Calculated properties

Compound & Space group & System & Functional & Remark & Result \\
\hline
clean m-HfO$_{2}$(001) & - & surface Hf atom (bonded to 6 O; 1.1 Å below the surface's top heavy atom; one of 4 alike) & r²SCAN ΔSCF on r²SCAN+rVV10 geometries & its lab check passed, but had no case like this; the surface is metastable, as it has a lower form; its calibration, in a metal, may not carry over; less sure for a transition metal in a compound & Hf 4f7/2 binding energy (referenced to the vacuum level, calibrated to one measured line) 21.97 eV \\
gas-phase reaction NH3 + Si(OH)(OSiH3)3 → H2O + Si(NH2)(OSiH3)3 & - & second reactant: a molecular model of a lone silanol; surface modeled: silica & ωB97X-D3(BJ) & - & r(H–N) of the reacting bond in the first reactant 1.01 angstrom; MBO of the reacting H–N bond in reactant 1 1.00; r(Si-O) for the reacting bond of reactant 2 1.63 angstrom; Mayer's bond order for the reacting silicon-oxygen bond in the second-listed reactant 1.34; net atomic charge of the reacting Si in reactant 2 by Hirshfeld partitioning 0.61 e \\
amorphous In-Ga-Zn-O (In:Ga:Zn = 1:3:6) & - & Zn atom (bonded to 4 O; 2.73 Å from the defect) at interstitial H (charge +1; as a hydroxyl; nearest metals Ga at 2.4 Å, In at 2.6 Å, In at 2.6 Å, Zn at 2.7 Å and Zn at 2.9 Å) & DFT-r2SCAN & not checked against measurements; a learned potential made the glass; without the cell's charged background, about 0.2 eV higher per unit of positive charge; with the core hole its sign may differ & Zn 1s XPS binding energy shift (initial-state approximation) referenced to the mean of all Zn sites in the defect-free film 0.41 eV; Zn 1s binding energy shift in the initial-state approximation, relative to the same atom without the defect 0.37 eV \\
loss of one F atom from adsorbed SiF2I2 to the surface, forming SiFI2* and F*, on Si-terminated NbSi2(10-12) & - & - & RPBE//rev-vdW-DF2 & a lower path, on which other bonds change too, may exist; DFT didn't follow the whole path; the reactant is unbound in this method, so this means little & forward activation barrier from the adsorbed reactant 0.71 eV \\
gas-phase ion-pair formation e⁻ + HfH(NMe2) → HfH⁺ + NMe2⁻ + e⁻ & - & - & r²SCAN-D4//ωB97X-D3(BJ) & not checked against measurements; the spin-orbit correction may lower a closed shell slightly too much & thermochemical onset at 0 K 10.38 eV \\
InGaZnO$_{4}$ in a low-density amorphous state at 5.53 g/cm³ & - & In atom (bonded to 4 O; to 5 O without the defect; 2.98 Å from the defect) at an O vacancy (charge +2; the missing O was bonded to 3 In; nearest metals In at 2.3 Å, In at 2.4 Å, In at 3.0 Å, Ga at 3.5 Å and In at 3.6 Å) & DFT-r2SCAN & such values missed their lab check, which had only other elements; a learned potential made the glass; includes a lasting rearrangement of the glass & QCC C_Q for In-115 -408 MHz; asymmetry parameter η of the electric field gradient tensor 0.84 \\
t-phase HfO$_{2}$ (P42/nmc) with 3.12% Mg (cation-site basis) and 1.56% compensating O vacancies (O-site basis) & - & clamped to the polar phase's (001) plane at -2% biaxial strain, in its own lowest orientation, one quasi-random Hf31MgO63 cell & r²SCAN+rVV10 & - & theoretical density 10.440 g/cm3 \\
PdAl & P2$_{1}$3, no. 198 & N substituting for Pd in an off-center position & DFT-r2SCAN & a host atom left its site as it relaxed & ΔV$_{rel}$, 216-site supercell 0.0 Å³; minimum interatomic distance between the defect atom and Al 1.88 angstrom; off-centre displacement of the N defect atom from its site 1.14 angstrom; Bader charge of the N defect atom -2.35 e \\
clean (10$\bar{1}$0)-oriented slab of wurtzite ZnO & - & ligand transfer O* + Hacac → O-H* + acac*, which hands acac to a top Zn atom (originally bonded to 3 O), 1.34 nm² cell & r²SCAN+rVV10 & - & product-state length of the new O-Zn bond 1.95 angstrom; product-state length of the new H-O bond 0.99 angstrom \\
pair of neutral As and Tc atoms in vacuum & - & lowest electronic state found, head-on collision, by centre-of-mass energy & scalar-relativistic PBE0 & not checked against measurements & r$_{min}$(E = 1 eV) 1.774 angstrom; r$_{min}$(E = 3 eV) 1.702 angstrom; r$_{min}$(E = 10 eV) 1.556 angstrom; r$_{min}$(E = 30 eV) 1.361 angstrom; r$_{min}$(E = 100 eV) 1.106 angstrom; r$_{min}$(E = 300 eV) 0.861 angstrom \\
gaseous TaCl3Br2 & - & name: dibromotrichlorotantalum & ωB97X-D3(BJ) & - & Ta partial atomic charge (Hirshfeld) 0.55 e; minimum Hirshfeld charge on a single Cl atom -0.16 e; most positive chlorine Hirshfeld atomic charge -0.10 e; Hirshfeld charge on each Br atom -0.07 e \\
bare tungsten(110) & - & HfI4 adsorbed on a full inhibitor layer of butanethiol (bound by BuSH → C4H9* + S* + ½ H2; 2.7 per nm²), less one molecule per cell,, 1.48 nm² cell & transition-state theory on optB88-vdW//r²SCAN+rVV10 & not checked against measurements; with estimated vibrations & k$_{B}$ T² d ln k$_{des}$/dT for molecular desorption at 250 °C 3.19 eV; log10[k$_{des}$,mol (s⁻¹)] at 150 °C -19.2; log10[k$_{des}$,mol (s⁻¹)] at 250 °C -11.9; log10[k$_{des}$,mol (s⁻¹)] at 350 °C -7.0 \\